First-principles data

According to optB88-vdW, ordered Hf0.5Zr0.5Cl4 in P2 (remark: doubtful) has a mean electron mass of 4.66 electron masses. At the GGA-PBEsol level, Li4AlGa3O8 in P1 shows a mean electron mass of 0.42 electron masses. According to PBE+D3(BJ), a 2D sheet of ordered InTe0.5Se0.5 in Cm (layer count 2) has a mean electron mass of 0.14 electron masses. At the DFT-LDA level, InAl2P2As in P3m1 shows a mean electron mass of 0.34 electron masses. According to PBEsol+D3, ordered In0.5Ga0.5S in R3m has a mean electron mass of 0.15 electron masses. According to r²SCAN, the sodium lanthanum hafnium oxide NaLaHf2O6 in Imm2 (remark: doubtful) has a mean electron mass of 0.97 electron masses. According to GGA-PBEsol, the cadmium mercury zinc sulfide CdHgZn2S4 in P3m1 has a mean electron mass of 0.11 electron masses. According to DFT-LDA, BaSrTi2O6 (BST50) in Fm-3m has a mean electron mass of 0.53 electron masses. At the GGA-PBEsol level, B4PN3 in P-43m shows a mean electron mass of 0.35 electron masses. According to GGA-PBE, Be6Te5Se in Cm (remark: doubtful) has a mean electron mass of 0.36 electron masses. According to r2SCAN+D3(BJ), the titanium tin sulfide TiSn2S6 in C2/m has a mean electron mass of 1.13 electron masses. According to RPBE, the lead cadmium selenide PbCdSe2 in R-3m has a mean electron mass of 0.20 electron masses. According to optB88-vdW, a 2D sheet of 3R-molybdenum diselenide in R3m (layer number N = 1) has a mean electron mass of 0.54 electron masses. According to GGA-PBE, ScInAl2Zn2O8 in Pm has a mean electron mass of 0.31 electron masses. At the r2SCAN+rVV10 level, SnPtS2Se2 in C2/m (remark: doubtful) shows a mean electron mass of 0.42 electron masses. At the GGA-PBEsol level, Na4TlCl4Br in R-3m shows a mean electron mass of 1.05 electron masses.